Simulation summary

| Crystal | System | Functional | Remark | Result |
|---|---|---|---|---|
| Ruddlesden–Popper (RP) compound Ba3Zr2O7 | I4/mmm, fully optimized at zero pressure, axes referred to the Ruddlesden-Popper aristotype, a ≤ b | r2SCAN+rVV10 | not checked against measurements; functionals give different space groups | mean bond angle at the anions that join octahedra 178.9 degrees |
| LaInO3 perovskite | space group Pnma, zero stress, pseudocubic axes with a ≤ b ≤ c | r2SCAN+rVV10 | not checked against measurements | mean bond angle at the anions that join octahedra 144.0 degrees; largest deviation of a cell angle from 90° 2.1 degrees |
| DyAlO3 perovskite | space group Pnma, zero stress, pseudocubic axes with a ≤ b ≤ c | DFT-LDA | not checked against measurements | mean bond angle at the anions that join octahedra 151.8 degrees; largest deviation of a cell angle from 90° 1.8 degrees |
| perovskite SrTiO3 with 6 Sr replaced by Ca in a supercell of 8 formula units | single SQS, zero stress, space group P42mc, pseudocubic axes a ≤ b ≤ c | DFT-LDA | not checked against measurements; the perovskite cell's tilts and polarity may come from its cation order | mean bond angle at the anions that join octahedra 156.5 degrees |
| NdGaO3 perovskite | space group Pnma, zero stress, pseudocubic axes with a ≤ b ≤ c | DFT-LDA | not checked against measurements | mean bond angle at the anions that join octahedra 153.3 degrees; largest deviation of a cell angle from 90° 1.1 degrees |
| Ruddlesden–Popper (RP) compound Ba4Hf3O10 | I4/mmm, fully optimized at zero pressure, axes referred to the Ruddlesden-Popper aristotype, a ≤ b | r2SCAN+rVV10 | not checked against measurements | mean bond angle at the anions that join octahedra 179.3 degrees |
| Ruddlesden–Popper (RP) compound Ca4Sn3O10 | P21/c, fully optimized at zero pressure, axes referred to the Ruddlesden-Popper aristotype, a ≤ b | DFT (PBEsol) | not checked against measurements; the Ruddlesden-Popper cell can't hold tilts that may lower it | mean bond angle at the anions that join octahedra 145.6 degrees; largest deviation of a cell angle from 90° 1.8 degrees |
| perovskite KNbO3 | stress-free, space group R3m, pseudocubic axes a ≤ b ≤ c | r2SCAN+rVV10 | not checked against measurements; one mode may be slightly unstable | mean bond angle at the anions that join octahedra 171.6 degrees; largest deviation of a cell angle from 90° 0.1 degrees |
| perovskite BaCeO3 | stress-free, space group Pnma, pseudocubic axes a ≤ b ≤ c | DFT (PBEsol) | not checked against measurements | mean bond angle at the anions that join octahedra 154.6 degrees |
| Ruddlesden–Popper (RP) compound Sr2HfO4 | P42/ncm, fully optimized at zero pressure, axes referred to the Ruddlesden-Popper aristotype, a ≤ b | DFT (PBEsol) | not checked against measurements | mean bond angle at the anions that join octahedra 170.1 degrees |
| (La, Sc) co-substituted perovskite CaTiO3 (2 La on Ca sites and 2 Sc on Ti sites per 8 formula units) | P1, one SQS, σij = 0, pseudocubic frame with a ≤ b ≤ c | DFT (PBEsol) | not checked against measurements; the perovskite cell's tilts and polarity may come from its cation order | mean bond angle at the anions that join octahedra 152.4 degrees; largest deviation of a cell angle from 90° 0.9 degrees |
| perovskite CaTiO3 with 3 La for Ca and 3 Al for Ti in 8 formula units | one quasi-random cell, stress-free, space group P1, pseudocubic axes a ≤ b ≤ c | r2SCAN+rVV10 | not checked against measurements; the perovskite cell's tilts and polarity may come from its cation order | mean bond angle at the anions that join octahedra 160.6 degrees; largest deviation of a cell angle from 90° 0.1 degrees |
| NaTaO3 perovskite | space group Pnma, zero stress, pseudocubic axes with a ≤ b ≤ c | DFT (PBEsol) | not checked against measurements | mean bond angle at the anions that join octahedra 158.1 degrees; largest deviation of a cell angle from 90° 0.6 degrees |
| perovskite CaHfO3 | stress-free, space group Pnma, pseudocubic axes a ≤ b ≤ c | DFT (PBEsol) | not checked against measurements | mean bond angle at the anions that join octahedra 145.7 degrees; largest deviation of a cell angle from 90° 1.9 degrees |
| Ruddlesden–Popper (RP) compound Ba2TiO4 | I4/mmm, fully optimized at zero pressure, axes referred to the Ruddlesden-Popper aristotype, a ≤ b | DFT-LDA | not checked against measurements; functionals give different space groups | mean bond angle at the anions that join octahedra 180.0 degrees |
| Ruddlesden–Popper (RP) compound Ca4Hf3O10 | P21/c, fully optimized at zero pressure, axes referred to the Ruddlesden-Popper aristotype, a ≤ b | r2SCAN+rVV10 | not checked against measurements; the Ruddlesden-Popper cell can't hold tilts that may lower it | mean bond angle at the anions that join octahedra 146.7 degrees; largest deviation of a cell angle from 90° 1.7 degrees |
| NdInO3 perovskite | space group Pnma, zero stress, pseudocubic axes with a ≤ b ≤ c | r2SCAN+rVV10 | not checked against measurements | mean bond angle at the anions that join octahedra 141.4 degrees; largest deviation of a cell angle from 90° 3.0 degrees |
| Ruddlesden–Popper (RP) compound Sr2ZrO4 | P42/ncm, fully optimized at zero pressure, axes referred to the Ruddlesden-Popper aristotype, a ≤ b | DFT-LDA | not checked against measurements | mean bond angle at the anions that join octahedra 169.2 degrees |
| perovskite BaTiO3 with 4 Ba replaced by Ca in a supercell of 8 formula units | single SQS, fully relaxed, space group Pmm2, pseudocubic a ≤ b ≤ c | DFT-LDA | not checked against measurements; the perovskite cell's tilts and polarity may come from its cation order | mean bond angle at the anions that join octahedra 164.5 degrees |
| perovskite BaZrO3 with 2 Ba replaced by Ca in a supercell of 8 formula units | single SQS, fully relaxed, space group Pmm2, pseudocubic a ≤ b ≤ c | DFT-LDA | not checked against measurements; the perovskite cell's tilts and polarity may come from its cation order | mean bond angle at the anions that join octahedra 160.3 degrees |
| perovskite AgNbO3 | stress-free, space group P21/c, pseudocubic axes a ≤ b ≤ c | r2SCAN+rVV10 | not checked against measurements | mean bond angle at the anions that join octahedra 158.9 degrees; largest deviation of a cell angle from 90° 0.9 degrees |
| Ruddlesden–Popper (RP) compound Sr3Zr2O7 | Cmc21 symmetry, no applied stress, a ≤ b in the frame of the ideal RP cell | DFT (PBEsol) | not checked against measurements | mean bond angle at the anions that join octahedra 156.6 degrees; largest deviation of a cell angle from 90° 0.1 degrees |
| perovskite SrTiO3 with 2 Sr replaced by Ca in a supercell of 8 formula units | single SQS, fully relaxed, space group Pmm2, pseudocubic a ≤ b ≤ c | DFT-LDA | not checked against measurements; the perovskite cell's tilts and polarity may come from its cation order | mean bond angle at the anions that join octahedra 164.0 degrees |
| perovskite SrZrO3 with 4 Sr replaced by Ca in a supercell of 8 formula units | single SQS, zero stress, space group Pm, pseudocubic axes a ≤ b ≤ c | DFT (PBEsol) | not checked against measurements; the perovskite cell's tilts and polarity may come from its cation order | mean bond angle at the anions that join octahedra 149.6 degrees; largest deviation of a cell angle from 90° 1.2 degrees |